Simulation summary

Within DFT (r2SCAN), a Ga atom (bonded to 4 O; 3.06 Å from the defect) at interstitial H (charge +1; as a hydroxyl; nearest metals Ga at 2.4 Å, Ga at 2.5 Å, Ga at 2.9 Å, Ga at 3.1 Å and Zn at 3.3 Å) in amorphous Ga-Zn oxide (Ga:Zn = 5:1) (remark: such values missed their lab check; a learned potential made the glass) is found to have a ⁷¹Ga quadrupolar coupling constant C_Q of 9.0 MHz and an asymmetry η_Q of the quadrupole coupling tensor of 0.67.